With LAK ΔSCF on r2SCAN geometries, we obtain for an O atom (of a hydroxyl; neighbours Ga at 1.88 Å (which has 4 O), Zn at 2.06 Å (5 O); H at 0.992 Å; 0.99 Å from the defect) at interstitial H (charge +1; as a hydroxyl; nearest metals Zn at 2.3 Å, Ga at 2.4 Å, Zn at 2.8 Å, In at 3.0 Å and Ga at 3.1 Å) in InGaZnO$_{4}$ in the amorphous state (remark: a learned potential made the glass; the structure isn't a minimum in HSE06; includes a lasting rearrangement of the glass; without the cell's charged background, about 0.2 eV higher per unit of positive charge) an O 1s core-level binding energy shift relative to the O average in the defect-free film of 1.78 eV.